DFT results

Within r2SCAN, a (11-20) slab of Ca2Cu2PAs (P-6m2) (4.1-Å-thick slab) is found to have a surface formation energy of 1.09 J m-2.